Calculated properties

CuLuPbSe3 (space group Cmcm) by DFT (r2SCAN) (remark: without LO-TO splitting) => highest Γ-point phonon frequency 185 1/cm
LiBiC2O6 (space group P21/m) by DFT (r2SCAN) => enthalpy of formation -1.57 eV atom⁻¹
MnLi3OF3 (space group P4/mmm) by r2SCAN+U => largest local moment 4.14 μB, magnetization 0.00 T, min(E_non-FM) − EFM -80 meV per magnetic atom
In3PO4 (space group P63) by G0W0 with spin-orbit coupling => calculated VBM–CBM gap 1.45 eV
WTlSbO6 (space group Ima2) by DFT (r2SCAN) => ρ 7.35 g/cc, E_compound − E_competing phases -32 meV atom⁻¹, cohesive energy 5.13 eV atom⁻¹
AlIr2Mg (space group P4/mmm) by DFT (r2SCAN) => enthalpy of formation -0.77 eV atom⁻¹
NbK2O3Cl (space group Aem2) by hybrid DFT (HSE06) => calculated smallest direct gap 3.98 eV
Mo5Nb4Na4O27 (space group C2) by DFT (r2SCAN) => atomic volume 12.9 Å³/atom
CaCs4F6 (space group R-3m) by r2SCAN, of the electrons alone, at long wavelengths => index of refraction (n) 1.469, birefringence 0.016
CaCN2 (space group R-3m), temperature: 300 by Boltzmann equation in PET-MAD (on a structure that the potential relaxed and DFT didn't) => MFP below which phonons contribute 50% of κ_lat at 300 K (ML potential, BTE) 19.2 nm
TaSiAs (space group P4/nmm) by r2SCAN+rVV10 => fraction of incident solar radiation absorbed by a flat surface 52 %, plasmonic figure of merit −ε′/ε″ at 633 nm 0.00, reflectance (633 nm) 47 %, daylight transmittance at a film thickness of 10 nm 22 %, reflectance contrast between polarisations at 633 nm 2 points, middle principal plasma frequency normalised by the highest 0.86
RuLaGeSi (space group Cmcm) by PET-OMat, quasi-harmonic to first order (on a structure that the potential relaxed and DFT didn't) => MLIP-predicted CLTE at T = 300 K, averaged over the three axes 10.6 ppm/°C, mean linear thermal expansion coefficient from 300 to 1000 K predicted by a machine-learning potential 11.1 ppm/°C, MLIP-predicted mode-averaged Gruneisen parameter at T = 300 K 1.56, axial thermal expansivity along a at T = 300 K using a machine-learned force field 7.0 ppm/°C, MLIP-predicted axial thermal expansion coefficient αb at 300 K 12.5 ppm/°C, thermal expansion coefficient along the c axis at 300 K from a machine-learned potential 12.3 ppm/°C